Computed values

adsorbate-free W (110) facet, O atom (bonded to 3 W of the surface; one of 4 alike) of reacted RuO4 (split into Ru (on W) and 4 × O (on W)), surface coverage 0.88 nm⁻² by r2SCAN+rVV10 (remark: other products may be lower) -> minimum O–W bond distance to the substrate 2.01 Å, longest O–W(surf) bond length 2.09 Å, height h above the top non-H atom of the adsorbate-free slab 1.2 Å